Ge₂Si [C2/c]
functional: DFT-PBEsol
ΔEf: 0.01 eV atom⁻¹